At the LDA level, the Sb(Te) defect (site 1 of 4) in ordered CdS0.2Te0.8 (#160) (Sb doping level: 8.33%) (remark: doubtful) shows a net spin moment of the cell of 0.377 μB and a largest spin moment on one atom of 0.050 μB.
According to PBE, the Ge(As) defect in lucabindiite (KAs4O6Cl) (site fraction 1/12) has a lattice constant a of 5.360 Å, a lattice constant c of 9.227 Å, a mean distance from the doped site to its 3 nearest neighbours of 1.856 Å and a change in volume per atom of 0.891 %.